Computed values

Q: What does DFT (r2SCAN) give for non-crystalline 66Al2O3–21Y2O3–13Ta2O5 (mol%) (remark: a learned potential made the glass)?
A: The ΔE_form is -3.249 eV per atom.

Task: estimate the DFT (r2SCAN) result for amorphous Si41Al31Y28 oxide (remark: a learned potential made the glass).
Answer: ΔE_form -3.228 eV per atom

Task: estimate the DFT (r2SCAN) result for non-crystalline 65.4SiO2–28.2Al2O3–6.4TiO2 (mol%) (remark: a learned potential made the glass).
Answer: ΔE_form -2.992 eV per atom

Q: What does DFT (r2SCAN) give for amorphous Si87Al13 oxide (remark: a learned potential made the glass)?
A: The ΔE_form is -2.920 eV per atom.

Q: What does r²SCAN+D3 give for non-crystalline As33Ga13S41.6Se12.4 (remark: a learned potential made the glass)?
A: The ΔE_form is -0.233 eV per atom.

Task: estimate the r²SCAN+D3 result for non-crystalline As22Se40.6Te37.4 (remark: a learned potential made the glass).
Answer: ΔE_form 0.047 eV per atom

Task: estimate the DFT (r2SCAN) result for amorphous Si61La23Al16 oxide (remark: a learned potential made the glass).
Answer: ΔE_form -3.149 eV per atom

Q: What does r²SCAN+D3 give for non-crystalline Ge31Si11Sb10S48 (remark: a learned potential made the glass)?
A: The ΔE_form is -0.265 eV per atom.

Q: What does DFT (r2SCAN) give for non-crystalline 20.5Al2O3–32.5SrO–24.1SiO2–22.9MgO (mol%) (remark: a learned potential made the glass)?
A: The ΔE_form is -3.108 eV per atom.

Q: What does DFT (r2SCAN) give for amorphous Si52La48 oxynitride with 6% N (remark: a learned potential made the glass)?
A: The ΔE_form is -3.210 eV per atom.

Task: estimate the r²SCAN+D3 result for non-crystalline As31Ga8Se61 (remark: a learned potential made the glass).
Answer: ΔE_form -0.127 eV per atom

Q: What does DFT (r2SCAN) give for non-crystalline 51.3SiO2–41.7MgO–7Ta2O5 (mol%) (remark: a learned potential made the glass)?
A: The ΔE_form is -2.927 eV per atom.

Task: estimate the DFT (r2SCAN) result for non-crystalline 78.9SiO2–14.3Ta2O5–6.9MgO (mol%) (remark: a learned potential made the glass).
Answer: ΔE_form -2.914 eV per atom

Task: estimate the DFT (r2SCAN) result for non-crystalline Si0.92Ta0.08O1.063N0.651 (remark: a learned potential made the glass).
Answer: ΔE_form -2.080 eV per atom

Task: estimate the r²SCAN+D3 result for non-crystalline As37Ge20Se29.2Te13.8 (remark: a learned potential made the glass).
Answer: ΔE_form -0.007 eV per atom

Task: estimate the r²SCAN+D3 result for non-crystalline Sb24Ge17Si15Se44 (remark: a learned potential made the glass).
Answer: ΔE_form -0.149 eV per atom